First-principles data

Q: What does HSE06 on r2SCAN geometries give for an O atom (bonded to 1 In and 3 Zn at 1.84 to 2.16 Å) in In-Zn-O in the amorphous phase (In:Zn at. ratio 1:5) (defect-free quenched configuration #3) (remark: such values missed their lab check; a learned potential made the glass)?
A: The ¹⁷O quadrupolar coupling constant C_Q is 1.37 MHz.